Hf2ZrTiN4 (P3m1, No. 156), carbon substituting for nitrogen (next to 6 Hf), 1 out of 16 by PBEsol+DMFT -> largest persistent d-electron local moment in the paramagnet 0.078 μB, highest instantaneous on-site magnetic moment of the d electrons 1.394 μB
BaPb2Zr3O9 (C2, No. 5) by PBEsol (remark: doubtful) -> hole effective mass mh* harmonically averaged over directions 2.178 m₀
Ta3W5 (Im-3m, No. 229), neutral tungsten on the tantalum site, 32-atom host supercell by r2SCAN -> mean outward displacement of first-shell atoms from the defect site -0.021 Å, largest displacement of a host atom 0.021 Å
Sc4Te4Se (C2/m, No. 12), (1 1 0) face, 3.8-Å-thick slab by r²SCAN+SOC -> calculated VBM–CBM gap 0.00 eV
HfTiNi2Si8 (P1, No. 1), neutral nickel vacancy (5-fold site), 36-atom simulation cell, with respect to the elemental phases by r²SCAN+rVV10 -> defect formation enthalpy ΔHf 1.31 eV
CaAuIn (Pnma, No. 62), (1 0 0) face, 10.9-Å-thick slab by WC -> electronic density of states near the Fermi level (within about 0.2 eV) 0.512 states/eV per atom
Ca2Au2Zn, (100) film, approximately 11 Å thick, indexed in the ordered unit cell, with Ba on the outermost Ca sites by BEEF-vdW (remark: doubtful) -> electronic density of states near the Fermi level (within about 0.2 eV) 0.591 states/eV per atom
TaVMoC2 (R3m, No. 160), (11-20) face, 6.0-Å-thick slab by r2SCAN -> electronic density of states near the Fermi level (within about 0.2 eV) 0.658 states/eV per atom
V4MoRh5 (P4/mmm), Ti substituting for V (site 1 of 2), 12.5% Ti by r2SCAN -> lattice parameter a 2.732 Å, cell length c 18.40 Å, average of the 12 shortest interatomic distances from the doping site 2.697 Å, per-atom volume change ΔV/V0 0.917 %
Li2TlMnBr6 (P-1, No. 2), (1 0 0) face, 20.8-Å-thick slab by LDA (remark: doubtful: it includes the strain energy of another functional's geometry) -> γ_surf 0.20 J/m^2
Pd7In3 (C2/m, No. 12), neutral palladium on the indium site (next to 12 Pd), Pd-rich limit, 30-atom supercell by MS1 (remark: doubtful: it includes the strain energy of another functional's geometry) -> defect formation enthalpy ΔHf 0.23 eV
Bi2SSeTe (C2/m) by r²SCAN+D3(BJ) -> conduction-band effective mass 0.15 m₀
AgCu2O4 (C2/c, No. 15), zinc substituting for copper, 1 out of 8 by AM05 (remark: doubtful: it includes the strain energy of another functional's geometry) -> substitution energy E_sub -0.75 eV
Ta2NbVS10 (Pm) by PET-MAD-S 1.6+D3(BJ) (machine-learned potential) -> E_form -0.84 eV/atom
Hf2Se, (0001) film, ca. 12 Å thick by PBEsol -> electronic density of states near the Fermi level (within about 0.2 eV) 1.228 states/eV per atom
ZrInSn (Cmcm) by MACE-MPA-0 (machine-learned potential) -> Voigt–Reuss–Hill shear modulus 47.39 GPa, VRH Young's modulus 120.6 GPa, Voigt-Reuss-Hill Poisson ratio ν_VRH 0.272, isotropic aggregate VP 4.398 km/s, polycrystalline transverse sound velocity 2.459 km/s, θD from elastic constants 286.9 K
trigonal Li2ZrF6, (10-11) face, 6.3-Å-thick slab by HISS -> calculated VBM–CBM gap 10.21 eV
Pb4S3Se (Fmm2, No. 42), neutral selenium vacancy, 32-atom simulation cell, with respect to the elemental phases by SevenNet-l3i5 (machine-learned potential) -> defect formation enthalpy ΔHf 1.75 eV
Np4AsP3 (Im-3m) by AM05 -> electronic density of states near the Fermi level (within about 0.4 eV) 2.401 states/eV per atom, spin polarization near EF 85.47 %, max. atomic spin moment ms 3.645 μB
FeTi2Si2 (C2/m), (010) surface, 7.5 Å film by r2SCAN -> electron work function 4.40 eV
NaHCl2 (C2/m) by HSE06 -> calculated VBM–CBM gap 6.69 eV
Ca2SnO4 (Pbam, No. 55), tantalum substituting for tin, 1 out of 4 by WC -> calculated max. energy gap near EF 2.576 eV, calculated E_LUMO − E_HOMO 0.000 eV; vs observed: undoped Ca2SnO4 (Pbam): band gap 5.05 eV
MgGe2I6 (P-1, No. 2), neutral magnesium interstitial, 36-atom host supercell by r²SCAN+rVV10 -> largest displacement of a host atom 1.453 Å
Ti2AgAl3 (R-3m, No. 166), neutral aluminum vacancy, 24-atom host supercell by PBEsol -> mean outward displacement of first-shell atoms from the defect site -0.191 Å, largest displacement of a host atom 0.248 Å